DFT results

1. OsO2F4 in P61, +1.5% biaxial strain in the (0001) plane, other dimensions held: r2SCAN+D3(BJ) mean distance to the nearest neighbour 1.793 Å, shortest distance from Os to its first shell of neighbours 1.680 Å, longest distance from Os to its first shell of neighbours 1.910 Å
2. orthorhombic Hf3NbO8 in Cmmm, orthorhombic: DFT (r2SCAN) (remark: doubtful: a missing or small moment may come from starting with too little spin, or none) density of states within about 0.4 eV of the Fermi level 0.410 states/eV per atom
3. Cs4CrSiBr12 in R-3m: hybrid DFT (HSE06) net magnetic moment 0.11 μB/atom
4. Cd2Sc3AlO8 in R-3m, on the lattice of Zn2Sc3AlO8: DFT (r2SCAN) hole mass (harmonic mean over directions) 0.949 m_e
5. HfS2 in R-3m: DD-PBE0 computed smallest direct gap 2.583 eV
6. rhombohedral calcium silicofluoride in R-3, rhombohedral: PET-MAD-S 1.6 (machine-learned potential) volume 13.4 Å³/atom
7. cubic UPt4Ag in F-43m, cubic: PET-OMat-S (machine-learned potential) (remark: without LO-TO splitting) highest zone-center phonon frequency 253 cm-1
8. trigonal ordered Cd0.5Hg0.5S0.5Se0.5 in P3m1, trigonal, -2.4% biaxial strain in the (0001) plane: DFT (r2SCAN) lattice constant a 4.167 Å, lattice constant c 7.132 Å, density 6.567 g/cm³, mean distance to the nearest neighbour 2.569 Å, shortest distance from S to its first shell of neighbours 2.542 Å, longest distance from S to its first shell of neighbours 2.549 Å
9. trigonal IrSeF in P3m1, trigonal: r2SCAN+D3(BJ) mean electron effective mass 1.66 m_e
10. monoclinic Sc4AgZn2Al in C2/m, monoclinic, R-3m order: DFT (r2SCAN) lattice constant a 8.260 Å, lattice constant b 4.767 Å, lattice constant c 8.259 Å, density 4.824 g/cm³, mean distance to the nearest neighbour 2.905 Å
11. rhombohedral CoNiGe2Si2 in R3m, rhombohedral, +2% biaxial strain in the (0001) plane: PET-OMat-S (machine-learned potential) energy relative to the unstrained cell 5.571 meV/atom, mean in-plane stress, positive in tension 3.319 GPa
12. orthorhombic Ti3VSiC2 in Cmcm, orthorhombic: r2SCAN+SOC computed band gap 0.00 eV
13. orthorhombic Cd3STe2 in Imm2, orthorhombic: PET-OMAD-S (machine-learned potential) volume 30.7 Å³/atom
14. orthorhombic Cu2ZnGeTe4 in Ama2, orthorhombic, +0.75% uniaxial strain along [010]: hybrid DFT (HSE06) computed band gap 0.34 eV
15. Mo15Sn2Se19 in R-3c, -3% biaxial strain in the (0001) plane: DFT (r2SCAN) energy relative to the unstrained cell 8.003 meV/atom, mean in-plane stress, positive in tension -1.970 GPa
16. Cd2HgZnSe4 in Pm: hybrid DFT (HSE06) density 6.069 g/cm³, mean distance to the nearest neighbour 2.568 Å
17. C4H10F4PbS2 in P21/c: r2SCAN+rVV10+SOC volume 10.5 Å³/atom
18. B2 lead(II) selenide: SCAN mean Fermi velocity 4.508 10⁵ m/s
19. orthorhombic SrAg2GeS4 in Pmn21, orthorhombic, +1.5% biaxial strain in the (100) plane: DFT (PBEsol) hole mass (harmonic mean over directions) 1.024 m_e, energy relative to the unstrained cell 0.854 meV/atom, mean in-plane stress, positive in tension 0.432 GPa
20. tetragonal Ti2NbMn3 in P4/mmm, tetragonal, -2.25% uniaxial strain along [001]: SCAN energy relative to the unstrained cell 7.836 meV/atom, uniaxial stress, positive in tension -8.297 GPa
21. MgScPt2Ga2 in P-3m1: hybrid DFT (HSE06) (remark: doubtful: it includes the strain energy of another functional's geometry) formation energy -0.99 eV/atom
22. hexagonal manganese(II) selenide in P63/mmc, hexagonal, spins parallel: DFT (PBEsol) density of states within about 0.4 eV of the Fermi level 0.817 states/eV per atom, spin polarisation near the Fermi level -12.09 %, largest spin moment on one atom 3.531 μB
23. orthorhombic PbSr2RhO5 in Immm, orthorhombic: DFT (PBEsol) (remark: doubtful: the average over energy may be far from the value at the Fermi level itself, and can even change the other way) density of states within about 0.2 eV of the Fermi level 0.381 states/eV per atom
24. BeCu2GeS4 in Aem2: B3PW91 onset of strong absorption (10 per μm) 3.113 eV, reflectance at 589 nm 22.07 %, refractive index at 589 nm 2.772, extinction coefficient at 589 nm 0.000, refractive index at 193 nm 2.796, extinction coefficient at 193 nm 1.089